Relaxed structures from a DFT study of interstitial Ni at the threading edge (a-type) dislocation in SiC (P63mc)

They can include metastable forms and reference structures, such as a clean host or a free molecule. Learned potentials proposed many of the starting structures, and made any amorphous part.

The defect in the dipole's cell (C240NiSi240, charge +2), relaxed in r2SCAN:
481
Lattice="13.9724 -16.1839 0.0157 16.7774 16.1839 -0.0009 0 0 10.0766" pbc="T T T"
Si 3.013 -3.272 0.005
Si 8.904 -3.335 0.008
Si 11.849 -3.203 0.008
Si 9.945 -0.525 0.006
Si 19.145 -0.267 0.046
Si 4.051 2.112 0.01
Si 7.646 2.1 0.023
Si 10.842 2.244 0.004
Si 19.813 2.575 0.009
Si 9.006 4.918 0.002
Si 18.18 5.126 0.007
Si 21.186 5.193 0.01
Si 4.811 -0.773 0.074
Si 7.116 -0.804 0.109
C 5.961 -3.475 1.849
C 14.847 -13.966 1.898
C 10.426 -11.258 1.889
C 13.496 -11.277 1.897
C 16.63 -11.308 1.907
C 8.993 -8.608 1.883
C 12.037 -8.611 1.892
C 15.117 -8.588 1.9
C 18.235 -8.557 1.906
C 21.332 -8.528 1.908
C 7.483 -6.018 1.876
C 10.502 -5.972 1.887
C 13.53 -5.907 1.895
C 16.618 -5.843 1.898
C 19.762 -5.709 1.909
C 22.894 -5.734 1.9
C 8.91 -3.373 1.883
C 3.027 -3.268 1.887
C 11.853 -3.229 1.896
C 14.886 -3.166 1.899
C 18.017 -3.053 1.904
C 24.625 -3.077 1.895
C 21.382 -2.883 1.892
C 7.307 -0.763 1.933
C 4.684 -0.679 1.926
C 1.842 -0.494 1.874
C 10.036 -0.545 1.886
C 12.973 -0.456 1.89
C 15.982 -0.385 1.893
C 26.538 -0.415 1.893
C 29.596 -0.446 1.895
C 23.446 -0.316 1.891
C 18.917 -0.117 1.881
C 4.106 2.101 1.897
C 7.502 2.059 1.904
C 10.77 2.214 1.895
C 28.517 2.247 1.89
C 13.872 2.299 1.885
C 25.493 2.298 1.88
C 16.835 2.406 1.869
C 22.564 2.434 1.874
C 19.735 2.562 1.88
C 5.819 4.823 1.893
C 8.975 4.893 1.901
C 12.098 4.978 1.892
C 15.153 5.039 1.885
C 24.184 5.004 1.879
C 18.156 5.101 1.882
C 21.18 5.121 1.881
C 22.723 7.637 1.878
C 10.466 7.683 1.892
C 13.562 7.7 1.887
C 16.613 7.713 1.884
C 19.653 7.684 1.88
C 21.203 10.209 1.874
C 18.181 10.326 1.883
C 12.058 10.389 1.884
C 15.141 10.375 1.884
C 16.823 13.029 1.885
C 13.771 13.06 1.884
Si 13.219 -14.861 2.525
Si 11.924 -12.163 2.524
Si 15.021 -12.183 2.524
Si 10.5 -9.497 2.524
Si 13.566 -9.496 2.526
Si 16.671 -9.491 2.526
Si 19.789 -9.503 2.525
Si 8.998 -6.869 2.523
Si 5.948 -6.826 2.522
Si 12.028 -6.843 2.525
Si 15.092 -6.789 2.525
Si 18.212 -6.709 2.526
Si 21.325 -6.669 2.527
Si 4.454 -4.254 2.515
Si 7.456 -4.301 2.515
Si 10.421 -4.221 2.522
Si 13.407 -4.124 2.525
Si 16.501 -4.042 2.527
Si 26.153 -4.012 2.528
Si 22.979 -3.912 2.525
Si 19.714 -3.838 2.535
Si 5.984 -1.774 2.512
Si 8.732 -1.631 2.522
Si 3.198 -1.506 2.534
Si 11.569 -1.446 2.523
Si 14.553 -1.383 2.52
Si 28.017 -1.352 2.528
Si 17.645 -1.281 2.52
Si 24.937 -1.314 2.524
Si 5.707 0.983 2.473
Si 9.275 1.174 2.506
Si 2.375 1.256 2.505
Si 12.426 1.32 2.514
Si 15.454 1.394 2.515
Si 23.95 1.444 2.525
Si 26.937 1.356 2.524
Si 18.362 1.564 2.505
Si 4.21 3.918 2.502
Si 7.418 3.899 2.501
Si 10.587 4.021 2.511
Si 13.673 4.093 2.516
Si 25.653 4.068 2.521
Si 16.687 4.17 2.515
Si 22.645 4.201 2.52
Si 19.68 4.284 2.525
Si 8.927 6.729 2.515
Si 12.032 6.783 2.517
Si 15.098 6.813 2.519
Si 18.13 6.841 2.522
Si 21.183 6.842 2.524
Si 24.228 6.75 2.522
Si 19.669 9.411 2.521
Si 10.481 9.503 2.513
Si 13.591 9.484 2.516
Si 16.644 9.47 2.519
Si 15.267 12.144 2.516
Si 18.274 12.076 2.52
Si 17.072 14.802 2.515
Si 21.826 -1.132 2.565
Si 21.094 1.618 2.604
C 5.959 -1.865 4.327
C 13.265 -14.867 4.424
C 11.944 -12.173 4.419
C 15.039 -12.187 4.423
C 10.506 -9.508 4.415
C 13.574 -9.503 4.421
C 16.678 -9.492 4.428
C 19.793 -9.514 4.434
C 9 -6.883 4.406
C 12.028 -6.856 4.416
C 5.944 -6.841 4.401
C 15.09 -6.795 4.425
C 18.216 -6.711 4.433
C 21.327 -6.673 4.434
C 4.446 -4.285 4.386
C 7.455 -4.333 4.391
C 10.416 -4.247 4.405
C 13.388 -4.139 4.419
C 16.487 -4.048 4.431
C 26.168 -4.017 4.429
C 22.974 -3.907 4.436
C 19.725 -3.818 4.44
C 8.754 -1.705 4.401
C 3.239 -1.529 4.407
C 11.522 -1.472 4.415
C 14.49 -1.406 4.413
C 28.072 -1.363 4.42
C 17.553 -1.312 4.404
C 25.001 -1.318 4.408
C 21.884 -1.151 4.408
C 5.658 1.059 4.417
C 9.253 1.174 4.423
C 2.413 1.259 4.416
C 12.376 1.306 4.419
C 26.982 1.343 4.417
C 15.399 1.375 4.417
C 23.993 1.422 4.409
C 18.296 1.564 4.407
C 4.215 3.926 4.411
C 7.41 3.871 4.415
C 10.574 4.009 4.416
C 13.656 4.076 4.416
C 25.666 4.054 4.415
C 16.671 4.153 4.412
C 19.675 4.245 4.404
C 22.657 4.182 4.398
C 8.921 6.716 4.418
C 24.23 6.74 4.407
C 12.027 6.773 4.416
C 15.094 6.801 4.412
C 18.128 6.822 4.406
C 21.178 6.823 4.401
C 19.665 9.395 4.399
C 10.479 9.498 4.418
C 13.596 9.476 4.413
C 16.651 9.458 4.406
C 15.289 12.133 4.408
C 18.291 12.063 4.4
C 17.124 14.786 4.409
C 21.132 1.537 4.474
Si 14.884 -13.971 5.047
Si 10.447 -11.263 5.045
Si 13.515 -11.284 5.044
Si 16.638 -11.315 5.041
Si 8.999 -8.612 5.044
Si 12.042 -8.619 5.044
Si 15.118 -8.598 5.044
Si 18.235 -8.574 5.046
Si 21.331 -8.549 5.047
Si 7.479 -6.036 5.042
Si 10.496 -5.988 5.044
Si 13.517 -5.921 5.044
Si 16.605 -5.858 5.046
Si 22.903 -5.758 5.049
Si 19.758 -5.74 5.045
Si 5.955 -3.523 5.046
Si 8.896 -3.428 5.049
Si 3.052 -3.283 5.034
Si 11.818 -3.248 5.043
Si 14.843 -3.183 5.044
Si 24.665 -3.082 5.048
Si 4.794 -0.7 5.002
Si 12.884 -0.471 5.048
Si 15.854 -0.389 5.045
Si 26.626 -0.422 5.042
Si 23.581 -0.323 5.018
Si 7.489 2.016 5.039
Si 4.109 2.113 5.023
Si 10.738 2.208 5.039
Si 28.563 2.24 5.046
Si 13.821 2.288 5.043
Si 25.542 2.293 5.048
Si 5.819 4.806 5.031
Si 8.963 4.866 5.028
Si 12.082 4.966 5.035
Si 15.134 5.033 5.041
Si 24.202 5.008 5.043
Si 18.144 5.092 5.046
Si 21.18 5.108 5.039
Si 22.72 7.63 5.042
Si 10.465 7.665 5.033
Si 13.562 7.692 5.037
Si 16.613 7.707 5.039
Si 19.652 7.678 5.04
Si 21.2 10.196 5.04
Si 18.191 10.319 5.036
Si 12.073 10.379 5.034
Si 15.157 10.367 5.036
Si 16.859 13.019 5.035
Si 13.812 13.053 5.032
Si 17.982 -3.073 5.051
Si 21.401 -2.949 5.054
Si 7.27 -1.027 5.099
Si 9.955 -0.564 5.063
Si 1.921 -0.503 5.056
Si 29.67 -0.454 5.052
Si 18.693 -0.1 5.067
Si 16.779 2.406 5.054
Si 19.702 2.532 5.067
Si 22.625 2.453 5.052
Ni 20.89 -0.077 5.574
C 14.869 -13.967 6.941
C 10.439 -11.25 6.93
C 13.505 -11.272 6.934
C 16.629 -11.306 6.936
C 9.004 -8.585 6.923
C 12.039 -8.6 6.931
C 15.116 -8.587 6.937
C 18.235 -8.572 6.944
C 21.333 -8.541 6.946
C 7.485 -6.003 6.916
C 10.494 -5.952 6.925
C 13.521 -5.9 6.934
C 16.613 -5.847 6.942
C 19.752 -5.734 6.944
C 22.88 -5.724 6.947
C 5.955 -3.5 6.906
C 8.871 -3.354 6.914
C 3.044 -3.281 6.903
C 11.814 -3.222 6.926
C 14.86 -3.165 6.934
C 18 -3.067 6.944
C 24.608 -3.063 6.941
C 5.135 -0.784 6.875
C 6.773 -0.808 6.889
C 9.804 -0.55 6.94
C 2.041 -0.509 6.938
C 12.866 -0.467 6.932
C 29.685 -0.453 6.939
C 15.905 -0.409 6.925
C 26.606 -0.422 6.93
C 18.943 -0.309 6.905
C 23.557 -0.34 6.902
C 4.109 2.116 6.927
C 7.581 2.092 6.937
C 10.789 2.23 6.935
C 28.544 2.246 6.934
C 13.867 2.297 6.933
C 25.519 2.302 6.933
C 16.855 2.377 6.937
C 19.724 2.603 6.924
C 22.627 2.551 6.906
C 5.83 4.801 6.932
C 8.991 4.905 6.924
C 12.104 4.989 6.927
C 15.159 5.038 6.927
C 24.204 5.049 6.921
C 18.154 5.124 6.922
C 21.181 5.172 6.905
C 10.468 7.689 6.928
C 13.566 7.707 6.926
C 16.614 7.727 6.921
C 19.648 7.708 6.914
C 22.724 7.666 6.916
C 21.198 10.22 6.912
C 18.185 10.336 6.915
C 12.057 10.399 6.927
C 15.149 10.384 6.922
C 16.852 13.031 6.918
C 13.786 13.065 6.92
C 21.314 -2.85 6.952
Si 4.582 -2.493 7.545
Si 22.354 0.865 7.536
Si 16.525 -13.109 7.569
Si 13.362 -13.048 7.567
Si 11.993 -10.37 7.565
Si 15.083 -10.39 7.565
Si 18.228 -10.43 7.567
Si 8.966 -10.316 7.565
Si 7.49 -7.714 7.563
Si 10.521 -7.706 7.564
Si 13.566 -7.692 7.564
Si 16.66 -7.672 7.566
Si 19.775 -7.612 7.567
Si 22.875 -7.587 7.569
Si 5.959 -5.183 7.563
Si 8.963 -5.099 7.567
Si 11.965 -5.008 7.563
Si 15.019 -4.968 7.564
Si 18.129 -4.891 7.565
Si 24.496 -4.866 7.564
Si 21.309 -4.782 7.57
Si 7.343 -2.548 7.569
Si 10.244 -2.332 7.564
Si 13.25 -2.259 7.562
Si 16.321 -2.2 7.564
Si 26.269 -2.194 7.563
Si 19.5 -2.085 7.571
Si 23.092 -2.089 7.565
Si 3.761 0.342 7.566
Si 8.086 0.338 7.586
Si 0.569 0.446 7.559
Si 11.225 0.454 7.57
Si 14.275 0.52 7.569
Si 25.181 0.544 7.566
Si 28.222 0.48 7.568
Si 17.251 0.627 7.579
Si 20.041 0.954 7.61
Si 5.838 2.929 7.57
Si 9.118 3.095 7.558
Si 12.266 3.198 7.561
Si 27.082 3.174 7.567
Si 15.3 3.269 7.569
Si 24.137 3.328 7.57
Si 18.231 3.411 7.579
Si 21.194 3.492 7.563
Si 7.385 5.776 7.554
Si 10.515 5.865 7.554
Si 13.607 5.923 7.558
Si 16.634 5.983 7.562
Si 19.657 6 7.563
Si 22.718 5.96 7.564
Si 21.191 8.512 7.56
Si 12.021 8.599 7.554
Si 15.098 8.616 7.557
Si 18.143 8.596 7.558
Si 19.731 11.16 7.556
Si 13.64 11.286 7.552
Si 16.708 11.264 7.554
Si 18.429 13.902 7.554
Si 15.39 13.959 7.552
C 8.95 -10.317 9.447
C 7.491 -7.702 9.442
C 5.963 -5.153 9.434
C 8.98 -5.082 9.449
C 4.525 -2.478 9.428
C 7.402 -2.506 9.434
C 3.57 0.37 9.435
C 8.289 0.379 9.442
C 17.44 0.611 9.449
C 22.042 0.84 9.409
C 20.409 0.884 9.442
C 15.355 3.277 9.448
C 24.092 3.315 9.442
C 18.292 3.388 9.444
C 21.199 3.519 9.428
C 16.654 5.978 9.447
C 19.663 6.007 9.441
C 22.718 5.968 9.44
C 21.195 8.52 9.441
C 15.097 8.62 9.449
C 18.14 8.599 9.445
C 19.717 11.164 9.445
C 13.62 11.294 9.448
C 16.69 11.272 9.448
C 18.377 13.913 9.445
C 15.338 13.967 9.446
C 14.438 -15.725 9.458
C 16.493 -13.099 9.472
C 13.32 -13.04 9.462
C 11.975 -10.364 9.457
C 15.071 -10.382 9.466
C 18.228 -10.426 9.473
C 10.521 -7.7 9.452
C 13.567 -7.681 9.461
C 16.664 -7.661 9.467
C 19.775 -7.592 9.474
C 22.876 -7.573 9.472
C 11.983 -4.99 9.458
C 15.04 -4.951 9.462
C 18.145 -4.871 9.467
C 24.48 -4.856 9.464
C 21.312 -4.762 9.474
C 10.298 -2.306 9.453
C 13.308 -2.239 9.459
C 16.381 -2.181 9.465
C 26.215 -2.187 9.462
C 19.57 -2.057 9.485
C 23.033 -2.087 9.464
C 11.344 0.476 9.451
C 14.388 0.532 9.456
C 25.034 0.545 9.457
C 28.129 0.487 9.459
C 5.843 2.89 9.467
C 9.155 3.113 9.466
C 12.314 3.212 9.458
C 27.036 3.18 9.452
C 7.388 5.784 9.461
C 10.529 5.879 9.459
C 13.625 5.931 9.452
C 12.02 8.608 9.452
Si 14.819 -13.962 10.085
Si 13.485 -11.265 10.084
Si 16.612 -11.301 10.087
Si 10.421 -11.24 10.082
Si 8.996 -8.576 10.081
Si 12.034 -8.592 10.082
Si 15.11 -8.581 10.083
Si 18.231 -8.569 10.084
Si 21.332 -8.536 10.086
Si 7.485 -5.979 10.081
Si 10.502 -5.944 10.082
Si 13.528 -5.889 10.082
Si 16.618 -5.84 10.08
Si 19.75 -5.738 10.085
Si 22.887 -5.732 10.077
Si 5.956 -3.436 10.064
Si 14.89 -3.151 10.082
Si 18.026 -3.057 10.081
Si 24.59 -3.058 10.075
Si 21.326 -2.904 10.064
Si 1.911 -0.497 10.067
Si 12.955 -0.449 10.08
Si 16.008 -0.39 10.081
Si 26.515 -0.41 10.08
Si 29.604 -0.443 10.084
Si 23.362 -0.304 10.077
Si 13.922 2.312 10.077
Si 25.472 2.313 10.078
Si 28.497 2.254 10.082
Si 16.914 2.389 10.074
Si 22.566 2.523 10.07
Si 5.829 4.8 10.071
Si 12.124 5.001 10.077
Si 24.187 5.05 10.08
Si 15.179 5.051 10.077
Si 10.476 7.694 10.072
Si 13.571 7.716 10.074
Si 16.619 7.732 10.078
Si 19.653 7.724 10.08
Si 22.728 7.68 10.079
Si 21.204 10.243 10.078
Si 18.176 10.342 10.077
Si 12.053 10.404 10.068
Si 15.141 10.392 10.073
Si 16.818 13.043 10.075
Si 13.757 13.074 10.069

The defect in the dipole's cell (C240NiSi240, charge +2, net moment 2 μB), relaxed in r2SCAN:
481
Lattice="13.9724 -16.1839 0.0157 16.7774 16.1839 -0.0009 0 0 10.0766" pbc="T T T"
Si 3.013 -3.261 0.004
Si 11.864 -3.206 0.009
Si 14.906 -3.149 0.01
Si 18.045 -3.048 0.012
Si 9.961 -0.533 0.008
Si 12.97 -0.45 0.011
Si 16.023 -0.387 0.022
Si 7.631 2.069 0.017
Si 10.846 2.238 0.006
Si 13.927 2.312 0.009
Si 8.998 4.903 0.005
Si 12.123 4.996 0.005
Si 15.177 5.055 0.004
Si 4.822 -0.753 0.059
Si 19.18 -0.25 0.106
C 5.973 -3.462 1.842
C 7.39 -1.006 1.788
C 22.6 2.489 1.839
C 19.686 2.635 1.835
C 14.82 -13.955 1.898
C 10.42 -11.255 1.884
C 13.486 -11.271 1.896
C 16.61 -11.293 1.908
C 8.996 -8.599 1.878
C 12.037 -8.611 1.89
C 15.113 -8.582 1.901
C 18.234 -8.565 1.909
C 21.33 -8.548 1.911
C 7.486 -6.013 1.87
C 10.514 -5.982 1.882
C 13.535 -5.906 1.896
C 16.626 -5.841 1.902
C 22.908 -5.779 1.901
C 19.768 -5.726 1.912
C 8.939 -3.415 1.869
C 3.043 -3.236 1.887
C 11.866 -3.228 1.899
C 14.898 -3.165 1.904
C 24.629 -3.089 1.9
C 18.032 -3.042 1.912
C 21.428 -2.986 1.872
C 4.732 -0.617 1.93
C 1.856 -0.48 1.872
C 10.056 -0.541 1.899
C 12.983 -0.457 1.896
C 15.983 -0.389 1.908
C 26.547 -0.415 1.892
C 29.601 -0.441 1.895
C 23.478 -0.33 1.871
C 7.466 1.953 1.906
C 4.032 2.146 1.892
C 10.773 2.21 1.898
C 13.873 2.3 1.893
C 25.482 2.298 1.876
C 28.503 2.251 1.888
C 16.835 2.415 1.877
C 5.809 4.8 1.897
C 8.957 4.853 1.905
C 12.094 4.97 1.898
C 15.148 5.045 1.889
C 24.192 5.027 1.87
C 18.135 5.135 1.876
C 21.177 5.141 1.877
C 22.723 7.65 1.873
C 10.464 7.655 1.895
C 13.559 7.698 1.89
C 16.606 7.733 1.884
C 19.651 7.702 1.878
C 21.207 10.226 1.87
C 18.185 10.345 1.882
C 12.058 10.378 1.887
C 15.14 10.383 1.885
C 16.827 13.039 1.885
C 13.772 13.062 1.885
C 18.984 -0.119 1.976
Si 13.196 -14.856 2.527
Si 11.912 -12.161 2.523
Si 15.002 -12.173 2.526
Si 10.497 -9.496 2.521
Si 13.563 -9.493 2.526
Si 16.663 -9.48 2.529
Si 19.787 -9.511 2.53
Si 9.004 -6.867 2.519
Si 5.949 -6.82 2.518
Si 12.039 -6.849 2.524
Si 15.098 -6.783 2.528
Si 18.219 -6.712 2.529
Si 21.329 -6.686 2.532
Si 7.465 -4.304 2.511
Si 4.454 -4.242 2.512
Si 10.454 -4.244 2.52
Si 13.425 -4.124 2.528
Si 16.521 -4.035 2.531
Si 22.996 -3.974 2.534
Si 26.152 -4.017 2.531
Si 19.734 -3.851 2.54
Si 5.981 -1.765 2.518
Si 8.826 -1.7 2.524
Si 3.218 -1.472 2.537
Si 11.597 -1.444 2.53
Si 14.567 -1.379 2.524
Si 17.649 -1.251 2.529
Si 24.951 -1.314 2.527
Si 28.016 -1.349 2.528
Si 5.51 1.098 2.51
Si 9.314 1.166 2.524
Si 2.326 1.276 2.511
Si 12.44 1.316 2.522
Si 15.463 1.395 2.521
Si 23.93 1.438 2.522
Si 26.922 1.356 2.522
Si 18.37 1.574 2.506
Si 4.175 3.95 2.509
Si 7.398 3.86 2.514
Si 10.587 4.013 2.518
Si 13.675 4.093 2.522
Si 25.644 4.068 2.516
Si 16.685 4.178 2.519
Si 22.659 4.236 2.519
Si 19.656 4.33 2.52
Si 8.919 6.709 2.52
Si 12.034 6.773 2.521
Si 15.097 6.819 2.521
Si 24.231 6.762 2.517
Si 18.12 6.864 2.521
Si 21.181 6.856 2.521
Si 19.668 9.425 2.519
Si 10.487 9.477 2.517
Si 13.591 9.483 2.518
Si 16.643 9.485 2.52
Si 18.28 12.095 2.521
Si 15.265 12.151 2.518
Si 17.073 14.81 2.515
Si 22.023 -1.335 2.572
Si 21.101 1.88 2.594
Ni 20.412 -0.103 3.46
C 5.977 -1.834 4.325
C 13.249 -14.863 4.424
C 11.934 -12.17 4.417
C 15.026 -12.181 4.425
C 10.503 -9.505 4.412
C 13.572 -9.5 4.421
C 16.672 -9.487 4.43
C 19.789 -9.524 4.438
C 9.003 -6.877 4.402
C 12.035 -6.856 4.414
C 5.945 -6.829 4.397
C 15.094 -6.791 4.427
C 18.22 -6.715 4.436
C 21.329 -6.69 4.438
C 4.451 -4.267 4.381
C 7.462 -4.325 4.385
C 10.435 -4.253 4.401
C 13.4 -4.138 4.422
C 16.498 -4.045 4.436
C 26.168 -4.02 4.431
C 22.98 -3.949 4.447
C 19.735 -3.825 4.444
C 8.782 -1.718 4.395
C 3.255 -1.505 4.409
C 11.54 -1.474 4.421
C 14.504 -1.405 4.422
C 28.064 -1.358 4.422
C 17.57 -1.309 4.423
C 24.977 -1.313 4.417
C 21.909 -1.209 4.375
C 5.59 1.093 4.429
C 9.256 1.165 4.433
C 2.388 1.272 4.419
C 12.378 1.304 4.428
C 26.966 1.344 4.414
C 15.4 1.381 4.426
C 23.966 1.415 4.402
C 18.288 1.583 4.42
C 21.098 1.653 4.37
C 4.194 3.938 4.417
C 7.398 3.854 4.421
C 10.572 4.001 4.422
C 13.655 4.077 4.422
C 25.655 4.055 4.409
C 16.666 4.165 4.417
C 22.653 4.193 4.397
C 19.653 4.281 4.4
C 8.918 6.7 4.422
C 12.029 6.764 4.42
C 15.094 6.808 4.415
C 18.12 6.845 4.404
C 21.176 6.839 4.397
C 24.229 6.75 4.402
C 19.667 9.411 4.396
C 10.486 9.477 4.422
C 13.598 9.477 4.415
C 16.651 9.473 4.407
C 15.29 12.141 4.409
C 18.297 12.08 4.4
C 17.124 14.796 4.41
Si 14.857 -13.963 5.049
Si 10.434 -11.264 5.041
Si 13.501 -11.28 5.044
Si 16.619 -11.302 5.045
Si 8.996 -8.61 5.039
Si 12.039 -8.62 5.043
Si 15.114 -8.592 5.046
Si 18.233 -8.573 5.048
Si 7.482 -6.034 5.037
Si 10.505 -5.995 5.042
Si 13.524 -5.921 5.046
Si 19.764 -5.741 5.047
Si 5.96 -3.516 5.036
Si 8.917 -3.447 5.044
Si 3.055 -3.267 5.033
Si 11.836 -3.252 5.046
Si 24.656 -3.086 5.048
Si 4.805 -0.67 5.01
Si 26.603 -0.425 5.043
Si 23.51 -0.337 5.026
Si 4.066 2.137 5.041
Si 28.541 2.241 5.045
Si 25.516 2.287 5.041
Si 22.593 2.441 5.038
Si 5.805 4.806 5.036
Si 8.962 4.858 5.033
Si 12.085 4.964 5.041
Si 15.133 5.04 5.046
Si 24.192 5.012 5.039
Si 18.138 5.114 5.047
Si 21.173 5.117 5.032
Si 22.718 7.636 5.037
Si 10.468 7.655 5.037
Si 13.562 7.694 5.04
Si 16.61 7.721 5.04
Si 19.65 7.689 5.037
Si 21.201 10.207 5.036
Si 18.192 10.331 5.035
Si 12.072 10.376 5.037
Si 15.155 10.374 5.038
Si 16.857 13.028 5.035
Si 13.806 13.056 5.033
Si 21.33 -8.556 5.051
Si 16.613 -5.856 5.05
Si 22.911 -5.774 5.054
Si 14.86 -3.183 5.05
Si 18 -3.073 5.062
Si 21.421 -2.933 5.06
Si 7.31 -1.076 5.129
Si 9.979 -0.567 5.066
Si 1.916 -0.494 5.056
Si 12.902 -0.47 5.058
Si 29.658 -0.451 5.052
Si 15.857 -0.374 5.069
Si 18.661 -0.069 5.136
Si 7.476 2.015 5.05
Si 10.745 2.208 5.052
Si 13.826 2.292 5.053
Si 16.772 2.422 5.073
Si 19.703 2.562 5.058
C 14.855 -13.963 6.942
C 13.496 -11.27 6.933
C 16.617 -11.302 6.939
C 10.432 -11.25 6.926
C 9.002 -8.582 6.918
C 12.039 -8.6 6.929
C 15.113 -8.584 6.938
C 18.232 -8.577 6.947
C 21.33 -8.553 6.949
C 7.486 -5.999 6.91
C 10.501 -5.954 6.922
C 13.525 -5.899 6.935
C 16.618 -5.848 6.946
C 19.754 -5.743 6.946
C 5.954 -3.498 6.894
C 8.887 -3.362 6.904
C 3.047 -3.269 6.903
C 11.824 -3.223 6.929
C 14.869 -3.165 6.939
C 24.604 -3.068 6.943
C 5.145 -0.776 6.876
C 6.784 -0.81 6.891
C 9.814 -0.556 6.937
C 2.04 -0.502 6.938
C 12.873 -0.467 6.941
C 15.907 -0.404 6.947
C 26.602 -0.421 6.931
C 29.681 -0.449 6.939
C 18.926 -0.302 6.924
C 23.55 -0.338 6.906
C 4.089 2.124 6.937
C 7.576 2.084 6.941
C 10.788 2.226 6.945
C 28.534 2.247 6.932
C 13.867 2.297 6.943
C 25.511 2.299 6.923
C 22.62 2.54 6.894
C 19.731 2.582 6.914
C 5.822 4.793 6.937
C 8.986 4.893 6.929
C 12.103 4.984 6.933
C 15.157 5.039 6.932
C 18.151 5.126 6.92
C 24.199 5.052 6.915
C 21.176 5.176 6.898
C 10.466 7.677 6.932
C 13.564 7.706 6.93
C 16.612 7.733 6.922
C 19.645 7.716 6.912
C 22.721 7.672 6.912
C 21.197 10.228 6.908
C 18.185 10.345 6.915
C 12.055 10.394 6.93
C 15.148 10.389 6.924
C 16.852 13.038 6.918
C 13.783 13.066 6.922
C 22.883 -5.742 6.951
C 18.011 -3.069 6.955
C 21.316 -2.87 6.959
C 16.852 2.373 6.951
Si 7.355 -2.571 7.547
Si 4.585 -2.485 7.542
Si 22.326 0.84 7.54
Si 21.191 3.485 7.548
Si 16.502 -13.101 7.572
Si 13.345 -13.046 7.566
Si 11.983 -10.37 7.563
Si 15.072 -10.385 7.566
Si 18.22 -10.43 7.57
Si 8.959 -10.316 7.559
Si 7.488 -7.715 7.558
Si 10.522 -7.71 7.561
Si 13.565 -7.691 7.565
Si 16.66 -7.671 7.568
Si 19.775 -7.614 7.569
Si 5.958 -5.184 7.555
Si 8.97 -5.11 7.561
Si 11.973 -5.011 7.563
Si 15.028 -4.968 7.567
Si 18.138 -4.889 7.57
Si 24.492 -4.869 7.565
Si 21.315 -4.784 7.564
Si 10.258 -2.337 7.562
Si 13.265 -2.26 7.567
Si 16.335 -2.2 7.573
Si 26.26 -2.193 7.563
Si 19.518 -2.07 7.572
Si 23.082 -2.085 7.561
Si 3.753 0.348 7.565
Si 8.108 0.337 7.57
Si 0.558 0.45 7.558
Si 11.238 0.451 7.574
Si 14.287 0.521 7.581
Si 25.16 0.536 7.557
Si 28.209 0.48 7.566
Si 17.277 0.615 7.609
Si 20.108 0.902 7.571
Si 5.824 2.928 7.573
Si 9.116 3.089 7.565
Si 12.27 3.196 7.569
Si 27.066 3.172 7.561
Si 15.305 3.27 7.579
Si 24.125 3.322 7.553
Si 18.241 3.402 7.569
Si 7.381 5.771 7.557
Si 10.513 5.858 7.559
Si 13.606 5.923 7.563
Si 16.634 5.985 7.563
Si 19.655 6.002 7.559
Si 22.711 5.959 7.557
Si 21.188 8.515 7.556
Si 8.903 8.589 7.556
Si 12.018 8.596 7.557
Si 15.095 8.619 7.558
Si 18.141 8.602 7.557
Si 19.73 11.167 7.554
Si 13.635 11.287 7.554
Si 16.705 11.269 7.555
Si 18.425 13.908 7.553
Si 15.383 13.963 7.552
C 8.948 -10.31 9.441
C 7.491 -7.698 9.437
C 10.523 -7.701 9.447
C 5.963 -5.151 9.428
C 8.987 -5.091 9.44
C 4.531 -2.465 9.432
C 7.413 -2.54 9.399
C 3.57 0.378 9.435
C 8.304 0.368 9.423
C 25.035 0.548 9.45
C 22.045 0.855 9.433
C 27.028 3.183 9.447
C 24.094 3.326 9.424
C 18.282 3.402 9.429
C 21.197 3.534 9.413
C 16.646 5.989 9.446
C 19.658 6.018 9.438
C 22.715 5.977 9.434
C 21.193 8.528 9.437
C 18.137 8.61 9.445
C 19.718 11.177 9.444
C 16.688 11.279 9.448
C 18.378 13.922 9.445
C 15.336 13.971 9.447
C 14.435 -15.721 9.458
C 16.474 -13.091 9.473
C 13.308 -13.036 9.46
C 11.969 -10.361 9.454
C 15.062 -10.377 9.466
C 18.222 -10.432 9.477
C 13.566 -7.678 9.461
C 16.665 -7.662 9.47
C 19.775 -7.603 9.476
C 22.875 -7.591 9.474
C 11.988 -4.99 9.458
C 15.046 -4.95 9.466
C 18.153 -4.871 9.473
C 24.478 -4.864 9.467
C 21.318 -4.785 9.466
C 10.305 -2.31 9.454
C 13.317 -2.239 9.463
C 16.391 -2.179 9.473
C 26.212 -2.187 9.463
C 19.586 -2.053 9.501
C 23.033 -2.09 9.463
C 11.35 0.471 9.456
C 14.394 0.535 9.466
C 28.127 0.489 9.457
C 17.454 0.612 9.485
C 20.412 0.897 9.456
C 5.83 2.878 9.472
C 9.143 3.094 9.477
C 12.312 3.208 9.465
C 15.354 3.281 9.457
C 7.382 5.77 9.465
C 10.521 5.863 9.464
C 13.619 5.93 9.456
C 12.014 8.601 9.456
C 15.091 8.625 9.45
C 13.616 11.295 9.45
Si 22.567 2.537 10.047
Si 14.799 -13.956 10.085
Si 13.475 -11.262 10.083
Si 16.598 -11.293 10.087
Si 10.413 -11.24 10.077
Si 8.996 -8.575 10.076
Si 12.033 -8.593 10.08
Si 15.108 -8.576 10.084
Si 18.231 -8.571 10.087
Si 21.33 -8.545 10.088
Si 7.487 -5.981 10.074
Si 10.511 -5.95 10.077
Si 13.537 -5.888 10.083
Si 16.628 -5.837 10.084
Si 19.757 -5.744 10.086
Si 22.888 -5.748 10.077
Si 5.956 -3.439 10.053
Si 8.919 -3.353 10.07
Si 24.584 -3.06 10.077
Si 21.338 -2.929 10.057
Si 7.12 -0.836 10.077
Si 1.905 -0.491 10.065
Si 26.506 -0.407 10.078
Si 29.597 -0.439 10.085
Si 23.36 -0.297 10.071
Si 4.025 2.126 10.073
Si 25.46 2.312 10.071
Si 28.483 2.256 10.08
Si 16.922 2.393 10.08
Si 19.806 2.587 10.057
Si 5.821 4.795 10.073
Si 18.174 5.134 10.076
Si 24.184 5.054 10.069
Si 21.182 5.199 10.08
Si 10.472 7.681 10.075
Si 13.567 7.716 10.077
Si 16.614 7.74 10.078
Si 19.649 7.731 10.078
Si 22.726 7.684 10.074
Si 21.201 10.247 10.073
Si 12.048 10.401 10.071
Si 15.135 10.396 10.074
Si 18.174 10.352 10.076
Si 16.814 13.049 10.075
Si 13.75 13.077 10.071
